tetragonal SrTiO3(001), SrO-ended, hydroxylated and restructured, bearing OH bridged between two Sr as well as lattice OH, with 6.6 HF nm⁻² adsorbed, 1.21 nm² surface cell
functional: r2SCAN+rVV10
remark: a rebuilt layer, which a real surface needn't reach; from a provisional projection
baseline mean ICOHP per surviving Sr–O back bond, prior to modification, surface Sr that goes on to bond 1 added F: -0.78 eV
avg. ICOHP (Sr–O back bonds, intact), after modification, surface Sr bound to 1 added F: -0.67 eV

zinc-blende gallium(III) phosphide, As(i), in the most stable geometry along its diffusion pathway
functional: HSE06
remark: a rival form or path lies close; not checked against measurements
min eig(P_ij), elastic dipole tensor, q = +1, E_F − E_VBM = 0 (positive for expansion): 9.1 eV
middle eigenvalue of the elastic dipole tensor, charge state +1, E_F at the valence band maximum (positive for lattice expansion): 12.6 eV
largest principal elastic dipole component, q = +1, Fermi level referenced to and set at the VBM (positive sign for lattice dilation): 23.8 eV